{"formula": "ordered Ta₁.₅Nb₀.₅Ru", "sg": "#1", "xc": "PBEsol", "atomic volume [Å³ per atom]": 16.2}
{"formula": "Sc₂Zn", "sg": "#139", "xc": "AM05", "atomic volume [Å³ per atom]": 20.2}